Simulation summary

Technetium on a lattice site (Tc_Si) in silicon (Si) (charge 0, spin 1/2, about D2d symmetry, nucleus: Si with 4 Si at 2.35 to 2.36 Å, 3.87 Å from the atom with the most spin, mean of 8 alike) was studied in DD-PBE0 on HSE06 geometries (remark: the isotropic part lacks core polarization), where its isotropic ²⁹Si hyperfine coupling a equals -2.93 MHz and its axial ²⁹Si hyperfine coupling b (A∥ = a + 2b) equals -0.77 MHz. B on Si's site in 4H-SiC (space group P63mc) (4H polytype, charge 0, spin 1/2, on the hexagonal site of Si, about Cs symmetry, nucleus: Si with 4 C at 1.86 to 1.89 Å, 1.86 Å from the atom with the most spin) was studied in DD-PBE0 on HSE06 geometries (remark: the isotropic part lacks core polarization), where its isotropic ²⁹Si hyperfine coupling a equals 23.0 MHz and its axial ²⁹Si hyperfine coupling b (A∥ = a + 2b) equals 0.45 MHz. A vacancy–silicon defect pair (V_N–Si_N) in beta-silicon nitride (charge -3, spin 1/2, on the N site with 3 Si at a mean 1.74 Å and the N site with 3 Si at a mean 1.74 Å, about C1 symmetry, nucleus: Si with 3 N at 1.75 to 1.80 Å and 1 Si at 2.18 Å, 5.21 Å from the atom with the most spin) was studied in PBEsol on HSE06 geometries (remark: the isotropic part lacks core polarization), where its isotropic ²⁹Si hyperfine coupling a equals -53.6 MHz and its axial ²⁹Si hyperfine coupling b (A∥ = a + 2b) equals -2.54 MHz.